First-principles data

According to DFT (PBEsol), the (1 0 0) surface of La$_3$Ni [Pnma] (7.0 Å thick film) has a surface energy of 0.98 J m⁻². According to DFT (PBEsol), the (1 0 0) surface of FrGaSSe [P$\bar{1}$] (16.6 Å thick film) has a surface energy of 0.37 J m⁻². At the DFT (LDA) level, the (1 0 0) surface of Ru$_5$Ir$_4$ [I4/mmm] (4.0 Å thick film) (remark: doubtful: it includes the strain energy of another functional's geometry) shows a surface energy of 3.80 J m⁻². At the r²SCAN+D4 level, the (0 1 0) surface of Ag$_5$Al [Cmmm] (6.0 Å thick film) shows a surface energy of 1.28 J m⁻². According to SevenNet-l3i5 (machine-learned potential), the (11$\bar{2}$0) surface of RhCo$_3$Ni$_2$ [P3m1] (7.6 Å thick film) has a surface energy of 2.27 J m⁻². At the DFT (r2SCAN) level, the (1 1 0) surface of Ti$_3$Pt$_5$ [P4/mmm] (11.7 Å thick film) shows a surface energy of 1.61 J m⁻². At the optB88-vdW level, the (10$\bar{1}$0) surface of Sc$_2$ZrN$_3$ [P$\bar{3}$m1] (11.0 Å thick film) (remark: doubtful: it includes the strain energy of another functional's geometry) shows a surface energy of 3.08 J m⁻². At the optB88-vdW level, the (0001) surface of RhZn$_2$Ga [P6$_3$/mmc] (11.9 Å thick film) (remark: doubtful: it includes the strain energy of another functional's geometry) shows a surface energy of 1.18 J m⁻². According to DFT (r2SCAN), the (1 0 0) surface of ScAl$_2$Si [I$\bar{4}$m2] (5.8 Å thick film) has a surface energy of 1.30 J m⁻². At the MACE-MPA-0 (machine-learned potential) level, the (0 0 1) surface of Zr$_3$Zn$_2$O [P4$_1$32] (3.6 Å thick film) shows a surface energy of 1.66 J m⁻². According to hybrid DFT (HSE06), the (0 1 0) surface of osmium ditelluride [Pnnm] (12.8 Å thick film) (remark: doubtful: it includes the strain energy of another functional's geometry) has a surface energy of 1.24 J m⁻². According to vdW-DF3-opt1, the (11$\bar{2}$0) surface of molybdenum dinitride [P$\bar{6}$m2] (11.5 Å thick film) (remark: doubtful: it includes the strain energy of another functional's geometry) has a surface energy of 3.47 J m⁻². At the vdW-DF3-opt2 level, the (0 0 1) surface of yttrium(III) telluride [Fddd] (19.3 Å thick film) (remark: doubtful: it includes the strain energy of another functional's geometry) shows a surface energy of 0.50 J m⁻². According to DFT (LDA), the (100) surface of CaPtGeSi2 [I4mm] (8.5 Å film) (remark: doubtful: it includes the strain energy of another functional's geometry) has a surface energy of 1.08 J m⁻². According to r²SCAN+SOC, the (11$\bar{2}$0) surface of NaLuSe$_2$ [R$\bar{3}$m] (10.0 Å thick film) has a surface energy of 0.83 J m⁻². At the DFT (r2SCAN) level, the (0 1 0) surface of Pd$_6$Ag$_5$Bi [Cmmm] (6.2 Å thick film) shows a surface energy of 1.29 J m⁻². According to PET-OMAD-S (machine-learned potential), the (100) surface of SrLaGe4 [I-4m2] (6.7 Å film) has a surface energy of 0.64 J m⁻². At the EAM (force field) level, the (11$\bar{2}$0) surface of CoPdNi$_2$ [P$\bar{6}$m2] (3.8 Å thick film) shows a surface energy of 1.93 J m⁻². At the MACE-MPA-0 (machine-learned potential) level, the (0 0 1) surface of TaMo$_2$Si$_6$ [C2/m] (9.0 Å thick film) shows a surface energy of 2.40 J m⁻². At the WC level, the (1 1 0) surface of SrCu$_3$Ge$_2$ [C2/m] (11.6 Å thick film) (remark: doubtful: it includes the strain energy of another functional's geometry) shows a surface energy of 1.33 J m⁻². At the PET-OMAD-S (machine-learned potential) level, the (1 0 0) surface of Ca$_2$CdBi$_2$ [Cmc2$_1$] (7.1 Å thick film) shows a surface energy of 0.71 J m⁻². At the hybrid DFT (HSE06) level, the (1 1 0) surface of ordered Zr$_{0.5}$Ti$_{0.5}$Pd [P4/mmm] (8.7 Å thick film) (remark: doubtful: it includes the strain energy of another functional's geometry) shows a surface energy of 1.60 J m⁻². According to DFT (r2SCAN), the (0 0 1) surface of Zr$_2$InN [Cmcm] (4.6 Å thick film) has a surface energy of 1.31 J m⁻². According to DFT (PBEsol), the (1 0 1) surface of Ti$_4$NbGe$_3$ [I4/mcm] (9.0 Å thick film) has a surface energy of 1.98 J m⁻². At the DFT (PBEsol) level, the (1 1 0) surface of Fe$_3$Co$_2$ [P4/mmm] (4.0 Å thick film) shows a surface energy of 2.69 J m⁻². At the DFT (r2SCAN) level, the (1 0 0) surface of Zr$_5$Ru [C2/m] (5.1 Å thick film) shows a surface energy of 1.61 J m⁻². At the DFT (PBEsol) level, the (100) surface of InGaS2 [C2/c] (11.7 Å film) shows a surface energy of 0.10 J m⁻². At the hybrid DFT (HSE06) level, the (1 1 0) surface of CsCl-type CaPd (12.3 Å thick film) (remark: doubtful: it includes the strain energy of another functional's geometry) shows a surface energy of 0.71 J m⁻². According to DFT (LDA), the (1 0 1) surface of Co$_2$TlSe$_2$ [I4/mmm] (10.9 Å thick film) (remark: doubtful: it includes the strain energy of another functional's geometry) has a surface energy of 0.80 J m⁻². According to DFT (r2SCAN), the (1 0 0) surface of IrRhGe$_4$ [I4$_1$/amd] (8.3 Å thick film) has a surface energy of 1.10 J m⁻². According to DFT (r2SCAN), the (11$\bar{2}$0) surface of BaTiH$_4$ [R$\bar{3}$m] (8.6 Å thick film) has a surface energy of -0.14 J m⁻². According to hybrid DFT (HSE06), a (100) slab of FInO3Se [P21/m] (film thickness 8.4 Å) has a surface energy of 0.41 J m⁻².